Si(111), with one H on each top Si atom, etch step (*Si)Si(OH)3 + HCl(g) → *SiH + SiCl(OH)3(g) (HCl breaking the last Si-Si back bond), 1.15 nm² cell by r²SCAN+rVV10 => out-of-plane dipole change per cell at the transition state (relative to the surface before reaction, positive outwards) -0.29 e Å, Hirshfeld charge on the reacting Cl atom at the transition state -0.19 e, Hirshfeld charge on the reacting H atom at the transition state -0.01 e, post-reaction outward dipole of the simulation cell minus that of the pre-reaction surface (any gas-phase product excluded) -0.03 e Å